First-principles data

formula, symmetry, functional, remark, highest Γ-point phonon frequency [1/cm]
orthorhombic Fe3PtPd2, "Pmmm, No. 47", PET-OMat-S (machine-learned potential), without LO-TO splitting, 255